Computed values

Q: What does LAK ΔSCF on r2SCAN geometries give for an O atom (neighbours Ga at 1.84 Å (which has 4 O), Zn at 1.95 Å (4 O), In at 2.09 Å (5 O); 2.58 Å from the defect) at an O vacancy holding one H (charge +1; as H on metal; the missing O was bonded to 1 In, 1 Ga and 1 Zn; nearest metals Zn at 2.0 Å, Ga at 2.0 Å, In at 2.5 Å, Ga at 2.7 Å and Ga at 3.1 Å) in InGaZnO4 with an amorphous structure (remark: not checked against measurements; a learned potential made the glass; without the cell's charged background, about 0.2 eV higher per unit of positive charge)?
A: The core-level O 1s binding-energy shift (relative to its element's mean in the defect-free film) is 0.48 eV.